Formula, Symmetry, Functional, Result
ν-DyBO3, -, r²SCAN, avg. on-site spring constant k of Dy 240 N/m; avg. on-site spring constant k of B 629 N/m; avg. on-site spring constant k of O 326 N/m
CsFeMo2O8, P-3, r2SCAN+U, avg. on-site spring constant k of Cs 28 N/m; avg. on-site spring constant k of Fe 230 N/m; avg. on-site spring constant k of Mo 974 N/m; avg. on-site spring constant k of O 259 N/m
open-framework Si (Si24), Cmcm, r²SCAN, avg. on-site spring constant k of Si 219 N/m
BaCuCrSe3, P2_1/m, r²SCAN, avg. on-site spring constant k of Ba 67 N/m; avg. on-site spring constant k of Cu 60 N/m; avg. on-site spring constant k of Cr 134 N/m; avg. on-site spring constant k of Se 105 N/m
Cs2CuF4, Cmce, r²SCAN, avg. on-site spring constant k of Cs 43 N/m; avg. on-site spring constant k of Cu 244 N/m; avg. on-site spring constant k of F 80 N/m
YMoN3, P2_1/m, r²SCAN, avg. on-site spring constant k of Y 190 N/m; avg. on-site spring constant k of Mo 603 N/m; avg. on-site spring constant k of N 259 N/m
Mn2HfWO8, Cmmm, r2SCAN+U, avg. on-site spring constant k of Mn 283 N/m; avg. on-site spring constant k of Hf 358 N/m; avg. on-site spring constant k of W 588 N/m; avg. on-site spring constant k of O 227 N/m
Ca3Gd4O9, R3, r²SCAN, avg. on-site spring constant k of Ca 122 N/m; avg. on-site spring constant k of Gd 249 N/m; avg. on-site spring constant k of O 136 N/m